- K₂Ru₃CuP₄ (P4̄m2): r2SCAN energy of formation -0.60 eV/atom
- Sr₇Pd₈AuF₄₈ (P1̄): r2SCAN density 4.52 g/cm³, energy above competing phases 39 meV/atom, cohesive energy 3.78 eV/atom
- LiSiB (F4̄3m): r2SCAN net moment 0.00 μB/atom
- RuSbS (Pbca): DD-RSH-CAM with spin-orbit coupling theoretical band gap 1.31 eV
- LaGd (P6₃/mmc): r2SCAN bulk modulus 28 GPa
- MgAu₂ (I4/mmm), (211)-oriented surface: r2SCAN surface energy 0.96 J/m2
- CaTb₃Y₁₂N₁₆ (Im3̄m): r2SCAN (remark: 4f moments left out) net moment 0.00 μB/atom
- Ti₁₀Mo₇Al₄₇ (Pmmm), neutral Mo-site vacancy, Mo-rich chemical potentials: r2SCAN defect formation energy 0.77 eV
- BaLa5Al2O2 (P4/mmm): r2SCAN+rVV10 net moment 0.00 μB/atom
- La₄Be₆₁Si₆ (P3): r2SCAN net moment 0.00 μB/atom
- Li₂MgB₄C₄ (C2/c): r2SCAN+rVV10 net moment 0.00 μB/atom
- BaTaO3 (Pm-3m), (100) surface: r2SCAN surface energy 1.28 J/m2